ordered PdTe0.5Se1.5 (Pc, monoclinic), neutral Se_Te, 24-atom cell, chemical potentials of the pure elements by MACE-MPA-0 (machine-learned potential) (remark: doubtful: it includes the strain energy of another functional's geometry) → formation enthalpy 0.04 eV
F6LiPt (R-3, rhombohedral), neutral F_i, 32-atom cell, chemical potentials of the pure elements by PET-MAD-S 1.6 (machine-learned potential) → formation enthalpy 1.49 eV
WMoS4 (R3m), neutral W vacancy, 24-atom cell, from the pure elements by LDA (remark: doubtful: it includes the strain energy of another functional's geometry) → formation enthalpy 6.61 eV
BiGeSb3Te7 (P3m1, trigonal), neutral V_Sb (site 2 of 3), 36-atom cell, chemical potentials of the pure elements by MACE-MPA-0 (machine-learned potential) (remark: doubtful: it includes the strain energy of another functional's geometry) → formation enthalpy 0.75 eV
BiGeScTe4, neutral V_Te (next to 3 Ge and 3 Sc) in a sheet, 28-atom cell, chemical potentials of the pure elements by PBEsol → formation enthalpy 2.52 eV
tetragonal perovskite BaO3Ti, neutral V_Ba, 30-atom cell, chemical potentials of the pure elements by SevenNet-0 (machine-learned potential) → formation enthalpy 8.15 eV
ordered Si0.5Ge0.25Sn0.25 (Pmm2, orthorhombic), neutral V_Si (next to 2 Si and 2 Sn), +2% biaxial strain in the (001) plane ({001} in the parent tetragonal cell), 32-atom supercell, referenced to the pure elements by PBE (remark: doubtful: it includes the strain energy of another functional's geometry) → formation enthalpy 1.68 eV
C-type Lu2O7Si2, neutral O_i, 33-atom cell, chemical potentials of the pure elements by MACE-MPA-0 (machine-learned potential) → formation enthalpy 1.48 eV